Simulation summary

## β-Si3N4(0001) with 6.0 NH2 and 6.0 NH per nm², etch step (*N)2(*NH)SiF + H2(g) → (*N)2SiHF···*NH2 (H2 adding across the Si-N back bond (to *NH)), 1.50 nm² cell
rev-vdW-DF2//r2SCAN+rVV10 results
remark: not checked against measurements
ΔE_ads before reaction (negative if bound): -0.03 eV
reaction energy referenced to the separated reactants: 1.70 eV